Calculated properties

| Formula | Symmetry | Case | Functional | Remark | Result |
|---|---|---|---|---|---|
| monoclinic HfO2 | P21/c, monoclinic | Ag atom occupying a Hf lattice site, net spin 1 μB at charge 0 and 0 μB at charge -1 | hybrid DFT (HSE06) | one charge is never the lowest (negative U); the host also self-traps holes; from an extrapolated curve; such barriers missed their lab check, and real ones can be far lower | classical capture barrier from the configuration-coordinate curves (hole capture at charge -1) 0.00 eV; Marcus capture barrier (hole capture at charge -1) 0.01 eV |
| hydroxylated α-Al2O3(0001), with 15.3 bridging OH per nm² | - | C atom (in C4H10Ga; bonded to 2 H, C and Ga; one of 2 alike) of the adsorbed product of the step O-H* + GaEt3 → O-GaEt2* + C2H6, coverage 0.73 per nm² | r2SCAN ΔSCF on r2SCAN+rVV10 geometries | its lab check passed, but had no case like this; the product may have lower forms | core-level C 1s binding energy (from the vacuum level of the adsorbate-free surface, calibrated to one measured line) 287.64 eV |
| one extra H2O molecule (intact or dissociated into two OH groups) in low-density a-InGaZnO4 (5.24 g/cm³) | - | at a site beside a void where it rests at charge 0 as two hydroxyls, with O bonded to In at 2.06 Å, In at 2.09 Å, and O bonded to Zn at 2.02 Å, In at 2.33 Å, In at 2.38 Å, Fermi level at the conduction band minimum, against water vapour | HSE06 (relaxed in HSE06) | a learned potential made the glass; not checked against measurements, and a related check on crystals missed; without dispersion; one site in one model | formation energy (charge 0) -0.67 eV |
| bare Ru(0001) surface | - | ordered monolayer of the phosphonic acid C6H7O3P (R-PO(OH)2 → RPO3H* + ½ H2, R = phenyl), 4.54 molecules per nm², 2 per cell | rev-vdW-DF2 | not checked against measurements | reaction energy per molecule (from the uncoated surface and the gas, negative if favourable) -2.42 eV; reaction energy per area (from the uncoated surface and the gas, negative if favourable) -11.0 eV/nm²; work function of the uncoated surface 5.34 eV |
| α-cristobalite SiO2(101) with 4.9 single silanols per nm² | - | etch step (*O)3Si(OH) + HI(g) → (*O)3SiI + H2O(g) (HI replacing OH), 1.63 nm² cell | r2SCAN+rVV10 | this method missed its lab check on barriers | activation barrier (from the adsorbed state) 0.94 eV; transition-state energy (relative to the separated reactants) 0.64 eV; reverse barrier (from the adsorbed products) 0.75 eV |
| elementary step MoF2* → MoF* + F* on N-covered Mo(110) with 8.0 preadsorbed N atoms per nm² | - | 1.12 nm² cell | RPBE//rev-vdW-DF2 | the surface itself rearranges; only an estimate, as no saddle converged; the top lies below the separated reactants or products | activation barrier from the adsorbed reactant 0.30 eV; reverse activation barrier from the separately adsorbed products -0.01 eV; energy of the transition state less that on the clean surface, both relative to the gas -0.49 eV |
| the aqueous conversion of [Co(HPO4)(H2O)5] (octahedral, quartet, ligand bound by 1 phosphoryl O, protonated at phosphoryl O) to [Co(HPO4)(H2O)4] (square pyramidal, quartet, ligand bound by 1 phosphoryl O, protonated at phosphoryl O) | - | balanced by liquid water; ligand, in any protonation state: phosphate | r2SCAN-D4/SMD//B3LYP-D4 with no outer waters | not checked against measurements; a structure keeps a stray imaginary mode | standard Gibbs energy change at 25 °C 18.8 kJ/mol |